Computed values

* AuPd3Sn4 intermetallic (C2/m): PBE average nearest-neighbor distance at the 8-coordinate Pd site 2.796 angstrom
* ruthenium palladium nickel silicide RuPd2NiSi8 (Cm): PBE average nearest-neighbor distance at the 8-coordinate Pd site 2.507 angstrom
* ruthenium cobalt palladium silicide RuCo2PdSi8 (P2/m): PBEsol average nearest-neighbor distance at the 8-coordinate Pd site 2.491 angstrom